{"compound": "post-spinel Ru2NaO4", "system": "(100) surface plane", "method": "r2SCAN meta-GGA", "surface energy [J/m²]": 1.1}
{"compound": "Ni6GeSi", "space_group": "No. 123", "method": "r2SCAN meta-GGA", "volume [Å³ per atom]": 11}
{"compound": "SnNiLiO4", "space_group": "No. 74", "method": "r²SCAN+U", "volume [Å³ per atom]": 11}
{"compound": "AuKO", "space_group": "No. 139", "method": "r2SCAN meta-GGA", "volume [Å³ per atom]": 22}
{"compound": "AlB2-type ZrB2", "space_group": "No. 191", "method": "r2SCAN meta-GGA", "elongation of the equilibrium shape": 1, "flatness of the equilibrium shape": 1, "mean surface energy of the equilibrium shape [J/m²]": 3.076, "formation energy of a 5 nm particle [eV per atom]": -0.811, "sphericity of the equilibrium shape": 0.94}
{"compound": "Ni4ZrGe2", "space_group": "No. 136", "system": "(100) surface plane, without spin polarization", "method": "r2SCAN meta-GGA", "surface energy [J/m²]": 2.1}
{"compound": "La8MgGa7O24", "space_group": "P-1", "method": "GGA-PBEsol", "bulk modulus [GPa]": 161}
{"compound": "ZnCd4Se5", "space_group": "No. 82", "method": "DD-r²SCANH with spin-orbit coupling", "calculated band gap [eV]": 1.8}
{"compound": "orthorhombic As2O5", "method": "r2SCAN meta-GGA", "calculated band gap [eV]": 2.5}
{"compound": "kesterite SnBeCu2Se4", "system": "Co_i defect", "method": "r²SCAN, against HSE06's band edges", "defect's donor level, below the conduction-band bottom [eV]": 0.33, "defect's deepest level, from the nearer band edge [eV]": 0.33}
{"compound": "Li4AlTiSi2O12P", "space_group": "No. 9", "method": "r2SCAN meta-GGA", "volume [Å³ per atom]": 10}
{"compound": "Ga2CuAsTe2", "space_group": "No. 119", "system": "neutral V_Cu defect", "method": "r2SCAN meta-GGA", "change of the net moment by a vacancy [μB]": 0.00}
{"compound": "BiNi2S", "space_group": "No. 51", "method": "r2SCAN meta-GGA", "volume [Å³ per atom]": 18}
{"compound": "CrMgO4", "space_group": "No. 63", "method": "r²SCAN+U", "bulk modulus [GPa]": 72}
{"compound": "In2NiY", "space_group": "No. 63", "system": "(021) surface plane, without spin polarization", "method": "r2SCAN meta-GGA", "work function [eV]": 3.8}
{"compound": "Zr7FeO16", "space_group": "No. 1", "method": "r2SCAN meta-GGA", "density [g/cm³]": 5.86, "energy above competing phases [meV/atom]": 67, "cohesive energy [eV/atom]": 7.13}